First-principles data

- ordered Mg2In2.5Ga0.5, film with its surfaces parallel to the (001) planes, thickness t ≈ 14 Å (ordered-cell indices), Hg substitution at the outermost In sites: HISS theoretical E_gap 0.00 eV